DFT results

formula  symmetry  case  theory  remark  result
Pt adatom on a freestanding 2H-MoTe$_2$ monolayer  -  -  r²SCAN+rVV10  the carrier is lower when delocalised; the same atoms are lower as another defect; such values missed their lab check  (−1/0) acceptor level above the valence band 1.45 eV; (−1/0) acceptor level below the conduction band -0.27 eV; (0/-1) charge transition level relative to the vacuum level -3.63 eV
P_S in a penta-PdS$_2$ single layer without substrate  -  -  rev-vdW-DF2  such values missed their lab check  (0/+1) donor level above the valence band -0.18 eV; (0/+1) donor level below the conduction band 1.48 eV; (+1/0) charge transition level relative to the vacuum level -5.96 eV; (−1/0) acceptor level above the valence band 1.05 eV; (−1/0) acceptor level below the conduction band 0.25 eV; (0/-1) charge transition level relative to the vacuum level -4.73 eV
B-O$_5$Ta$_2$  -  Bi$_{Ta}$ center  HSE06  spin-orbit coupling matters here, and is left out; the host's gap is unsure  (0/+1) donor level above the valence band 0.63 eV; (0/+1) donor level below the conduction band 4.13 eV; (−2/0) transition level above the valence band 2.43 eV; (−2/0) transition level below the conduction band 2.33 eV
cristobalite-like GeSe$_2$  I$\bar{4}$2d  Sb$_{Se}$ center  r²SCAN+rVV10 with HSE06 band edges  this method missed its lab check  (0/+1) donor level above the valence band 0.76 eV; (0/+1) donor level below the conduction band 1.61 eV; (−1/0) acceptor level above the valence band 1.59 eV; (−1/0) acceptor level below the conduction band 0.78 eV
HfZrO4  P21  C on Hf's site, an ordered alloy  G0W0@r²SCAN + r²SCAN relaxation energies  an unsure finite-size correction; a charge may not be stable; the host's gap may be too narrow; not converged with the cell's size; not checked against measurements  (−4/−3) transition level above the valence band 4.90 eV
zinc-blende Ge$_{0.5}$Si$_{0.5}$  F$\bar{4}$3m  Fe$_{Si}$ center  HSE06  less sure for a partly filled d or f shell; a charge may not be stable; this method missed its lab check  (−2/−1) double acceptor level above the valence band 0.80 eV; (−2/−1) double acceptor level below the conduction band 0.30 eV
zinc-blende TeZn  -  H$_{i}$ center  HSE06  spin-orbit coupling matters here, and is left out  (−1/+1) transition level above the valence band 1.10 eV; (−1/+1) transition level below the conduction band 1.23 eV
paratellurite (O$_2$Te)  -  F$_{i}$ center  DD-RSH-CAM  a lower state may be missing; the host's gap may be too wide; this method missed its lab check  (−1/+1) transition level above the valence band 1.83 eV; (−1/+1) transition level below the conduction band 3.10 eV
HfO$_2$  Pca2$_1$  Sn$_{Hf}$ center  r²SCAN with HSE06 band edges  the host's gap may be too narrow; the carriers probably lie mostly on the host's atoms  (−2/0) transition level above the valence band 4.39 eV; (−2/0) transition level below the conduction band 1.69 eV
W-substitutional Al in freestanding ML 2H-WSe$_2$  -  -  r²SCAN+rVV10 + SOC  such values missed their lab check  (−2/−1) double acceptor level above the valence band 1.56 eV; (−2/−1) double acceptor level below the conduction band -0.15 eV; (-1/-2) charge transition level relative to the vacuum level -3.53 eV
wurtzite AlN  -  Ca$_{Al}$ center, in its lowest form at each charge  DD-r²SCAN  not checked against measurements  (0/+1) donor level above the valence band 1.01 eV; pressure coefficient of the energy separation from the VBM up to the (+1/0) level -1 meV/GPa; ∂(E$_{CBM}$ − ε(+1/0))/∂P 45 meV/GPa
c-AsB  -  Sn$_{As}$ center  HSE06  may be too deep; not checked against measurements  (−1/0) acceptor level above the valence band 0.32 eV; (−1/0) acceptor level below the conduction band 1.51 eV